Within r²SCAN+rVV10, RbPbTmBr$_{6}$ (rubidium lead thulium bromide) (#149) (remark: 4f levels left out) is found to have a calculated electronic band gap E$_{g}$ with SOC included of 3.45 eV and a calculated minimum direct band gap with spin-orbit coupling of 3.45 eV.
Within r²SCAN+SOC, Mn$_{3}$Rh$_{4}$Sn intermetallic (#139) is found to have a m$_{orb}$(Rh) for M ∥ c of 0.007 μ_B, a m$_{orb}$(Sn) for M ∥ c of 0.003 μ_B, an orbital moment μ$_{L}$ of Rh for spins parallel to the a axis of 0.006 μ_B and an orbital moment μ$_{L}$ of Sn for spins parallel to the a axis of 0.003 μ_B.
Gold-197 Mössbauer spectra of Pt$_{3}$AuZn$_{8}$ intermetallic (#139) was studied in DFT (r2SCAN), where its quadrupole splitting ΔE$_{Q}$ of Au equals -0.10 mm/s, its electric field gradient (EFG) V$_{zz}$ at gold nuclei equals -0.98 ×10²¹ V/m² and its Au quadrupolar asymmetry parameter η$_{Q}$ equals 0.00.
Within r²SCAN+rVV10 with HSE06 band edges, Fm-3m PbS(100) on I-42m Ag2BaGeS4(001) (remark: this method missed its lab check) is found to have a CBM of the film relative to the substrate of -0.80 eV.
Within r²SCAN with HSE06's shift, amorphous As–Sb–Se (15 at.% As, 19 at.% Sb and 66 at.% Se) is found to have a calculated optical gap E$_{opt}$ from Tauc extrapolation of 1.504 eV and an optical constant n at 1550 nm of 2.961.
Within DFT (r2SCAN), LaIrIn intermetallic (#62) is found to have an electric field gradient (EFG) V$_{zz}$ at iridium nuclei of 26.8 ×10²¹ V/m² and an Ir quadrupolar asymmetry parameter η$_{Q}$ of 0.56.
Within r²SCAN with HSE06 band edges, the point defect Va$_\text{Nb}$ in bismuth orthoniobate (BiNbO$_{4}$) (#2) (2i, frac. coords. 0.26 0.67 0.18, growth conditions minimizing the defect's E$_{form}$) (remark: further charges may be stable) is found to have a formation energy at the VBM for charge state -1 of 6.42 eV, a formation energy at the VBM for charge state -2 of 8.08 eV, a formation energy at the VBM for charge state -3 of 10.06 eV and a formation energy at the VBM for charge state -5 of 11.97 eV.
Within DFT (r2SCAN), gold-197 Mössbauer spectra of Mg$_{5}$Au$_{4}$Zn$_{4}$ intermetallic (#87) is found to have a quadrupole splitting ΔE$_{Q}$ of Au of 1.13 mm/s, an electric field gradient (EFG) V$_{zz}$ at gold nuclei of 10.4 ×10²¹ V/m² and an Au quadrupolar asymmetry parameter η$_{Q}$ of 0.42.
MgIrP (magnesium iridium phosphide) (#14) was studied in DFT (r2SCAN), where its Ir quadrupolar coupling constant C$_{Q}$ (absolute value) equals 117 MHz and its max. NQR freq. (Ir) equals 65.8 MHz.
La2CoNi3P4 (P-4m2) was studied in r²SCAN+SOC, where its magnetocrystalline anisotropy constant equals 0.062 MJ/m³ and its E$_{MAE}$ equals 0.060 meV per magnetic atom.
Within GW (G0W0@HSE06), CuHg$_{2}$GaSe$_{4}$ (copper mercury gallium selenide) (#82) is found to have a calculated E$_{g}$^dir of 0.62 eV.
RbBe$_{2}$F$_{5}$ (rubidium beryllium fluoride) (#5) was studied in DFT (r2SCAN), where its 1D u$_{rms}$(Rb) at 298 K equals 0.150 Å, its 1D u$_{rms}$(Be) at 298 K equals 0.121 Å and its 1D u$_{rms}$(F) at 298 K equals 0.152 Å.
Within r²SCAN with HSE06 band edges, the point defect Co$_\text{Mg}$ in Mg$_{5}$CdO$_{6}$ (magnesium cadmium oxide) (#12) (Wyck. 2a, frac. coords. 0 0 0) is found to have an E$_{c}$ − ε(0/−) of 0.28 eV.
monoclinic Rb2MoO2S2 (C2/c) (at T = 300 K) was studied in r²SCAN+rVV10, where its 90% quantile of the κ$_{L}$-weighted phonon frequency distribution equals 113 cm-1.
Hole carriers in MgCd$_{7}$O$_{8}$ (magnesium cadmium oxide) (#156) was studied in HSE06+SOC, where its Seebeck coefficient at 300 K and a carrier concentration of 1e+18 cm⁻³ equals 637 uV/K, its Seebeck coefficient at 300 K and a carrier concentration of 1e+19 cm⁻³ equals 439 uV/K, its Seebeck coefficient at 300 K and a carrier concentration of 1e+20 cm⁻³ equals 249 uV/K and its Seebeck coefficient at 300 K and a carrier concentration of 1e+21 cm⁻³ equals 92 uV/K.
Ni$_{8}$RhPt$_{2}$ intermetallic (#12) was studied in r²SCAN+SOC, where its Rh orbital moment for magnetization along [0.49 0 1] equals 0.056 μ_B, its Pt orbital moment for magnetization along [0.49 0 1] equals 0.097 μ_B, its Rh orbital moment for magnetization along [−0.37 0 1] equals 0.063 μ_B and its Pt orbital moment for magnetization along [−0.37 0 1] equals 0.106 μ_B.
NaAgCuF5 (C2/c) was studied in r²SCAN shifted to the HSE06 gap, where its real refractive index (589 nm) equals 0.86.
Within DFT (r2SCAN), EuOs$_{4}$B$_{4}$ (europium osmium boride) (#86) is found to have an Os quadrupolar coupling constant C$_{Q}$ (absolute value) of 436 MHz, a max. NQR freq. (Os) of 231 MHz and a B quadrupolar asymmetry parameter η$_{Q}$ of 0.45.
Within r²SCAN+SOC, Sc$_{3}$CoCu$_{2}$ intermetallic (#65) is found to have a magnetocrystalline anisotropy constant of 0.031 MJ/m³ and an E$_{MAE}$ of 0.019 meV per magnetic atom.
CrSr$_{2}$O$_{3}$Cl (#129) was studied in r²SCAN+SOC, where its magnetocrystalline anisotropy constant equals -0.016 MJ/m³ and its E$_{MAE}$ equals -0.011 meV per magnetic atom.
the InAs$_{1-x}$P$_{x}$ (x = 0.5625)/GaP$_{1-x}$Sb$_{x}$ (x = 0.6875) heterojunction grown on InP(001) was studied in HSE06+SOC, where its CBM of the second layer relative to the first layer equals 0.631 eV and its calculated energy gap of the second layer equals 0.926 eV.
Ba$_{2}$Pt$_{3}$IrO$_{12}$ (barium platinum iridium oxide) (#12) was studied in DFT (r2SCAN), where its total spin moment (SOC included) equals 0.72 μB per formula unit.
RuVSe$_{4}$ (ruthenium vanadium selenide) (#1) was studied in r²SCAN+rVV10, where its volume equals 20.1 Å³/atom.
Within r²SCAN+U, NiCuP$_{2}$O$_{7}$ (#5) (T = 300 K) is found to have a κ$_{ph}$ of 1.5 W/m·K and a phonon thermal conductivity of the isotopically pure crystal of 1.5 W/m·K.